Simulation summary

Crystal  Symmetry  Case  Method  Remark  Result
the reaction Ir(CH2CHCH2)* + H* → Ir* + CH3CHCH2* on Si-terminated IrSi(011) (axes b < a < c)  -  -  harmonic transition-state theory on RPBE//rev-vdW-DF2  the saddle is only one stage's, and another may be higher; the barrier may be far too high, as the path may not begin at the reactant's lowest pose; DFT didn't follow the whole path  log10 of the forward rate constant in s⁻¹ (200 °C, per site at unit coverages) -5.2; log10 of the forward rate constant in s⁻¹ (300 °C, per site at unit coverages) -2.0; log10 of the forward rate constant in s⁻¹ (400 °C, per site at unit coverages) 0.3; log10 of the backward rate constant in s⁻¹ (300 °C, per site at unit coverages) 8.3
N_O in low-density a-InGaZnO4 (4.75 g/cm³)  -  O site originally coordinated by Ga (1.83 Å), Zn (2.00 Å) and In (2.06 Å)  DD-PBE0  a learned potential made the glass; not checked against measurements, and a related check on crystals missed; one site in one model  reaction energy of filling the O vacancy (negative if favourable) (from ½N2, charge 0 when empty and -1 when filled, Fermi level at the conduction band minimum) -0.58 eV; reaction energy of filling the O vacancy (negative if favourable) (from ½N2, charge +2 when empty and -1 when filled, Fermi level at the conduction band minimum) -2.48 eV
dissociative electron ionisation of an isolated CoF2(OH) molecule into CoF(OH)⁺, atomic fluorine and 2 outgoing electrons  -  -  r²SCAN-D4//ωB97X-D3(BJ)  not checked against measurements  thermochemical threshold energy at 0 K 13.33 eV
Ru(0001) (clean surface)  -  (1,3-cyclohexadiene)(p-cymene)ruthenium adsorbed on a full inhibitor layer of (dimethylamino)trimethylsilane (bound by SiMe3(NMe2) → SiC5H14N* + ½ H2; 1.9 per nm²), at a gas pressure of 10 Pa, in a 1.57 nm² simulation cell  transition-state theory on r²SCAN+rVV10  not checked against measurements; with estimated vibrations  log10 of the equilibrium fractional coverage by the intact molecule, ignoring reactions (250 °C) -10.3
reaction cyclo[CCCCHCH]* → CCHCHCC* on Sc/Si-terminated ScSi(010) (axes c < a < b)  -  -  rev-vdW-DF2  this method missed its lab check  activation barrier from the adsorbed reactant 1.04 eV
4H-polytype SiC, (0001) surface with bilayer steps, remaining dangling bonds terminated by H  -  reaction SiH2(g) → SiH2* (addition to dangling bonds; the Si atom bridges the two sites) at two neighbouring atoms of a step's edge (bare C and bare C), lateral cell area of 2.62 nm²  HSE06-D3(BJ)//r²SCAN+rVV10  not checked against measurements; a structure isn't fully relaxed; one of the step's bonds has already formed  adsorption energy before reaction (negative if bound) -4.02 eV
a free-standing (0001) film of 8 cation layers cut from α (corundum, R-3c) Al2O3  -  indexed on a 4.8 × 4.8 × 13.0 Å cell, with 2 H2O taken up on each face per 20 Å² cell  PBEsol on r²SCAN+rVV10 geometries  not checked against measurements; some molecules are loosely bound and turn easily; sensitive to the arrangement of H  magnitude of the difference between its faces' vacuum levels 0.00 eV
amorphous Si3N4 with 4.3 NH2 and 4.3 NH per nm², carrying the product of N-H* + Mo(NtBu)2(NMe2)2 → N-Mo(NtBu)2(NMe2)* + HNMe2  -  reaction Mo(NtBu)2(NMe2)* + H2 → MoH(NtBu)2* + HNMe2, slab cell with a surface area of 2.33 nm²  r²SCAN+rVV10  its edge-sharing tetrahedra may be unusually reactive; one patch of a glass that a learned potential made; the reference surface relaxed to a lower form; the slab has a lower form  length of the new Mo-H bond in the product 1.72 Å
c-silicon  -  Al-vacancy complex, charge -2, spin 1/2, about C2h symmetry, nucleus: Si with 4 Si at 2.34 to 2.37 Å, 2.36 Å from the atom with the most spin, mean of 4 alike  r²SCAN on HSE06 geometries  -  net spin on the atom (in its Voronoi cell) 0.019 electrons
single molybdenum adatom on molybdenum (110) with antimony on a quarter of the top-layer lattice sites  -  -  PBEsol  the same calculation in r2SCAN+rVV10 missed its lab check on metal adatoms; the added element's arrangement is assumed  adsorption energy from the free atom (negative if bound) -4.886 eV
hydrogen interstitial defect in a-In-Ga-O, In/Ga = 1/1  -  -  r2SCAN  a learned potential made the glass; the activation energy is too high, to judge by measurements  standard deviation over samples of the long-range migration barrier from the deepest site (charge +1) 0.11 eV
amorphous SiO2 surface with 1.4 free OH/nm²  -  etch step (*O)3SiF + HF(g) + HF(g) → (*O)2SiF2 + *OH + HF(g) (HF breaking the Si-O back bond, with a second HF as the proton's relay), Si center, neighbors before reaction F (1.58 Å), O (1.62 Å), O (1.64 Å) and O (1.66 Å), scission of the 1.66 Å bond, 1.45 nm² cell  rev-vdW-DF2//r²SCAN+rVV10  r2SCAN+rVV10 missed its lab check on barriers; one patch of a glass that a learned potential made; one site of one small amorphous model; the surface is metastable, as it has a lower form  transition-state energy (relative to the separated reactants) -0.24 eV; reverse barrier (from the adsorbed products) 1.65 eV
polar orthorhombic ZrO2 (space group 29) with cation-site Lu at 6.25% and compensating O vacancies on 1.56% of the O sublattice  -  (001) layer strained biaxially by 0%, random alloy modelled by a single Zr30Lu2O63 SQS, no domain walls, long axis as 1 and polarization direction as 3, fluorite taken as the nonpolar reference  PBEsol  not checked against measurements  elastic constant C11 351 GPa; elastic constant C22 365 GPa; elastic constant C33 362 GPa; elastic constant C23 126 GPa; elastic constant C13 114 GPa; elastic constant C12 144 GPa
bond scission of adsorbed CHNH that gives HCN* and H* on tungsten (110)  -  -  harmonic transition-state theory on rev-vdW-DF2  this method missed its lab check on barriers  log10 of the forward rate constant in s⁻¹ (200 °C) 4.1; log10 of the forward rate constant in s⁻¹ (300 °C) 5.6; log10 of the forward rate constant in s⁻¹ (400 °C) 6.8; log10 of the backward rate constant in s⁻¹ (300 °C, per site at unit coverages) -2.1
gas-phase reaction SbH2(tBu) → SbH2 + tBu  -  -  r²SCAN-D4//PBE0-D3(BJ)  -  bond dissociation enthalpy at 298 K 176.7 kJ/mol
gas-phase reaction BH2(NHMe) → BH + MeNH2  -  -  r²SCAN-D4//PBE0-D3(BJ)  not checked against measurements; the program warned about an electronic state  reaction enthalpy at 298 K 528.9 kJ/mol
reaction Ir(Cp)* + O* → Ir* + cyclo[CH(O)CHCHCHCH]* on Ir(211)  -  -  r²SCAN+rVV10//rev-vdW-DF2  this method puts whole depositions too far uphill  reaction energy (each species adsorbed separately) 0.87 eV
ZrAl  Cmcm  interstitial Al, in an open site, not as a dumbbell, lowest such form found  r2SCAN  -  relaxation volume (96-site supercell) 19.0 Å³
amorphous Ga-Zn mixed oxide with a molar Ga-to-Zn ratio of 1:2  -  Ga atom (bonded to 4 O; 3.58 Å from the defect) at interstitial H (charge -1; as H on metal; nearest metals Zn at 1.6 Å, Zn at 1.6 Å, Zn at 2.6 Å, Zn at 2.8 Å and Zn at 3.5 Å)  HSE06 on r²SCAN geometries  such values missed their lab check; a learned potential made the glass; usually not the lowest form at this charge; includes a lasting rearrangement of the glass  quadrupole coupling C_Q of ⁷¹Ga 16.7 MHz
cuprite copper(I) oxide  -  As substituting for O  r2SCAN  this charge state isn't settled  distance from the As atom to its nearest neighbour, Cu (charge +1) 2.18 Å; displacement of the As atom from the lattice site (charge +1) 0.51 Å
O vacancy near the interface between monoclinic HfO2(001) and amorphous SiO2, HfO2 on top  -  site in the amorphous SiO2 film, 1.9 Å off interface 2, CN = 2 (Si)  HSE06  one site in one model; a metastable level; this method missed its lab check  transition level above valence band of monoclinic HfO2 (+1/0) 1.05 eV; transition level below conduction band of monoclinic HfO2 (+1/0) 4.64 eV; transition level above valence band of amorphous SiO2 (+1/0) 1.65 eV; transition level below conduction band of amorphous SiO2 (+1/0) 5.82 eV
MoCl5(g) + 13/12 Si3H8(g) → MoSi2(s) + 5/4 SiCl4(g) + 13/3 H2(g)  -  -  r²SCAN+rVV10//rev-vdW-DF2  this method missed its lab check, putting depositions too far uphill  electronic reaction energy -5.42 eV; reaction free energy with each gas at 1 bar (200 °C) -6.97 eV; reaction free energy with each gas at 1 bar (300 °C) -7.25 eV; reaction free energy with each gas at 1 bar (400 °C) -7.54 eV
wurtzite GaN with Gd on 16.7% of the cation sites  -  (0001) film at +1% biaxial strain, one quasi-random Ga40Gd8N48 cell, single domain  LDA  the same calculation in r2SCAN+rVV10 missed its lab check  piezoelectric constant d33,f of a clamped film (along its normal) 5.45 pm/V
rutile (titania)  -  K substituting for Ti, optimal growth conditions for doping, K at -3.1 eV and Ti at -7.76 eV on a chemical-potential scale where the pure elements are 0  r²SCAN with HSE06 band edges  not converged with the cell's size; not checked against measurements  formation energy with Fermi level at valence band top (charge +1) 6.40 eV; formation energy with Fermi level at valence band top (charge 0) 7.39 eV; formation energy with Fermi level at valence band top (charge -1) 7.50 eV; formation energy with Fermi level at valence band top (charge -3) 9.55 eV; formation energy with Fermi level in mid gap 4.48 eV
CH3C(C)NC(a) → CH3CC(a) + CN(a) on the nickel (111) surface  -  -  harmonic transition-state theory on r²SCAN+rVV10//rev-vdW-DF2  the same calculation in rev-vdW-DF2 missed its lab check on barriers  log10 of the forward rate constant in s⁻¹ (200 °C) 4.2; log10 of the forward rate constant in s⁻¹ (300 °C) 5.8; log10 of the forward rate constant in s⁻¹ (400 °C) 6.9; log10 of the backward rate constant in s⁻¹ (300 °C, per site at unit coverages) 2.1
gaseous WO2Cl2  -  name: dichlorodioxotungsten  binary-encounter-Bethe (BEB) theory on Hartree-Fock orbitals with an ωB97M-V threshold  not checked against measurements; Hartree-Fock's electronic state may differ from DFT's  electron-impact ionization rate coefficient (Maxwellian electrons, kT = 2 eV) 1.1e-16 m³/s; electron-impact ionization rate coefficient (Maxwellian electrons, kT = 3 eV) 1.3e-15 m³/s; electron-impact ionization rate coefficient (Maxwellian electrons, kT = 5 eV) 1.1e-14 m³/s; electron-impact ionization rate coefficient (Maxwellian electrons, kT = 10 eV) 6.7e-14 m³/s
bare TiN(100)  -  inhibitor layer of butylamine (bound by BuNH2 → C4H10N* + ½ H2), 1.78 nm² cell  RPBE//r²SCAN+rVV10  r2SCAN+rVV10 missed its lab check on layers' densities and losses  reaction energy per added molecule (from 0 to 0.6 per nm²) 0.26 eV; reaction energy per added molecule (from 0.6 to 1.1 per nm²) 0.32 eV; reaction energy per added molecule (from 1.1 to 1.7 per nm²) 0.35 eV; reaction energy per added molecule (from 1.7 to 2.2 per nm²) 0.38 eV; reaction energy per added molecule (from 2.2 to 3.4 per nm²) 0.43 eV; reaction energy per added molecule (from 3.4 to 3.9 per nm²) -0.30 eV
an extra O atom in amorphous W2N  -  in one cell, at the highest saddle of the easiest endless path, with nearby atoms W 1.92, W 1.94, W 2.19, W 2.23 Å away, without zero-point energy  r2SCAN  not checked against measurements; a cell of the glass isn't fully settled; for H in metallic glasses such barriers are mostly above the measured ones; a learned potential made the glass  activation energy of permeation (per atom, from triplet O2 gas) 0.01 eV; activation energy of diffusion 3.51 eV
β-MoB  Cmcm  r2SCAN structure, axes c < a < b  HSE06  -  ballistic conductance per area (across the (001) plane) 1.24 ×10¹⁵ S/m²; ballistic conductance per area (across the (100) plane) 0.855 ×10¹⁵ S/m²; ballistic conductance per area (across the (010) plane) 0.925 ×10¹⁵ S/m²; ballistic conductance per area (across the (110) plane) 0.876 ×10¹⁵ S/m²; ballistic conductance per area (across the (101) plane) 1.03 ×10¹⁵ S/m²; ballistic conductance per area (across the (011) plane) 1.20 ×10¹⁵ S/m²
Cl⁻ + Te(SiH3)⁺ ion-pair channel of gas-phase Te(SiH3)Cl under electron impact  -  -  CCSD(T)//ωB97X-D3(BJ)  not checked against measurements  thermochemical threshold energy at 0 K 7.45 eV
w-aluminum nitride  -  Pt interstitial defect, lowest-energy state along the hop path  r2SCAN  not checked against measurements  lowest principal value of the elastic dipole (positive if it expands the crystal) (charge 0) 20.1 eV; middle principal value of the elastic dipole (positive if it expands the crystal) (charge 0) 20.5 eV; highest principal value of the elastic dipole (positive if it expands the crystal) (charge 0) 35.6 eV
(100)-oriented β-ZrF4 surface  -  reaction ZrCl* + F* + SiCl4(g) → ZrCl2* + SiFCl3(g) at a top Zr atom (originally bonded to 6 F), A = 1.54 nm² per surface cell  rev-vdW-DF2//r²SCAN+rVV10  not checked against measurements  reaction energy of the ligand's uptake -0.10 eV